r2SCAN+rVV10 run on BiSbTe3 in No. 10, oxygen on the tellurium site, an ordered alloy, on the 2n site with 1 Sb + 2 Bi neighbours at a mean 3.04 Å finished: O–Sb nearest-neighbour bond length for charge 0 = 2.05 Å, distance of the O atom from the lattice site, charge 0 = 1.19 Å